First-principles data

When Cu₄BiO₃ (P-1, No. 2) is calculated with r2SCAN+rVV10 (remark: the magnetic order is undecided), the maximum local magnetic moment is 0.34 μ_B, the saturation magnetization is 0.09 T, the absolute spin polarisation at the Fermi level is 61 % and the FM stabilisation energy against the most favourable competing order is 0.0 meV per magnetic atom.

We ran r2SCAN on FeTbC (P4₂/mmc, No. 131) (remark: 4f moments left out) and found that its maximum local magnetic moment is 2.09 μ_B, its saturation magnetization is 0.00 T, its absolute spin polarisation at the Fermi level is 0.00 % and its FM stabilisation energy against the most favourable competing order is -201 meV per magnetic atom.

When Co₂La₂S₅ (Pnma, No. 62) is calculated with r2SCAN+rVV10, the maximum local magnetic moment is 2.28 μ_B, the saturation magnetization is 0.00 T and the FM stabilisation energy against the most favourable competing order is -46 meV per magnetic atom.

When Sn₃Mn₅Zr₂ (P4mm, No. 99) is calculated with r2SCAN, the maximum local magnetic moment is 4.21 μ_B, the saturation magnetization is 0.63 T, the absolute spin polarisation at the Fermi level is 10 % and the FM stabilisation energy against the most favourable competing order is -16 meV per magnetic atom.

When Ti₂ZrO₅ (P2/c, No. 13) is calculated with r2SCAN+U, the maximum local magnetic moment is 0.66 μ_B, the saturation magnetization is 0.00 T and the FM stabilisation energy against the most favourable competing order is -19 meV per magnetic atom.

We ran r2SCAN on ReMoTaHf₃Ba₆O₁₈ (Pm, No. 6) and found that its maximum local magnetic moment is 1.48 μ_B, its saturation magnetization is 0.00 T and its FM stabilisation energy against the most favourable competing order is -77 meV per magnetic atom.

We ran r2SCAN on GaFeGe (Fddd, No. 70) and found that its maximum local magnetic moment is 2.09 μ_B, its saturation magnetization is 0.52 T, its absolute spin polarisation at the Fermi level is 18 % and its FM stabilisation energy against the most favourable competing order is 8 meV per magnetic atom.

When CoMgB₂O₅ (P-1, No. 2) is calculated with r2SCAN+U (remark: the magnetic order is undecided), the maximum local magnetic moment is 2.62 μ_B and the FM stabilisation energy against the most favourable competing order is -0.5 meV per magnetic atom.